dielectric-dependent range-separated hybrid r2SCAN predicts that a neighbouring pair of O_Te substitutions in the same Te sublayer of a free-standing 2H-MoTe<sub>2</sub> monolayer (remark: a charge is only barely stable) has a most stable charge with Fermi level in mid gap of 0.00 e, a highest stable charge of 1 e and a lowest stable charge of -1 e. HSE06 gives vanadium on Sn's site in free-standing monolayer 1T-SnS2 a most stable charge with Fermi level in mid gap of -1 e, a highest stable charge of 1 e and a lowest stable charge of -1 e. HSE06 predicts that OH on S's site in free-standing monolayer MoSSe (Janus 2H) has a most stable charge with Fermi level in mid gap of 1 e, a highest stable charge of 1 e and a lowest stable charge of 0.00 e. rev-vdW-DF2 gives a single-atom Al adsorbate on free-standing puckered SnS monolayer (remark: a further charge may be stable) a most stable charge with Fermi level in mid gap of 1 e.